Simulation summary

AlCuSTe (I2_12_12_1) / r2SCAN shifted to the HSE06 gap / long-wavelength index of refraction: 2.64 / electronic dielectric constant: 6.97 / 589 nm refractive index: 2.88 / long-wavelength refractive-index anisotropy: 0.038 / birefringence at 589 nm: 0.099 / direct absorption onset at α = 1 μm⁻¹: 1.98 eV
AgF6In (R-3) / r2SCAN shifted to the HSE06 gap / long-wavelength index of refraction: 1.80 / electronic dielectric constant: 3.22 / 589 nm refractive index: 1.91 / long-wavelength refractive-index anisotropy: 0.069 / birefringence at 589 nm: 0.117 / Abbe's number: 6.7
C2K2MnO6 (R-3m) / r2SCAN+U shifted to the HSE06 gap / long-wavelength index of refraction: 1.64 / electronic dielectric constant: 2.69 / 589 nm refractive index: 1.66 / long-wavelength refractive-index anisotropy: 0.166 / birefringence at 589 nm: 0.177 / Abbe's number: 54
Be2Cl6Te7 (Pnnm) / r2SCAN+rVV10 shifted to the HSE06 gap / long-wavelength index of refraction: 2.79 / electronic dielectric constant: 7.78 / 589 nm refractive index: 3.52 / long-wavelength refractive-index anisotropy: 0.673 / birefringence at 589 nm: 1.379 / direct absorption onset at α = 1 μm⁻¹: 2.22 eV